| compound | symmetry | case | theory | remark | result | lab value |
|---|---|---|---|---|---|---|
| GaP | - | (110) slab, film thickness 7.7 Å | SCAN | doubtful: it includes the strain energy of another functional's geometry | surface formation energy 0.91 J m⁻² | surface energy = 1.9 J/m² (zinc-blende, (110) face) |
| Ga3AlPAs3 | R3m | (11-20) slab, film thickness 6.0 Å | PBEsol | - | VBM depth below vacuum 5.19 eV | - |